DFT results

K5AuAsP in P63mc
functional: MS2
remark: doubtful: it includes the strain energy of another functional's geometry
energy of mixing from K5AuAs2 and K5AuP2 in the P63/mmc structure: 0.279 meV/atom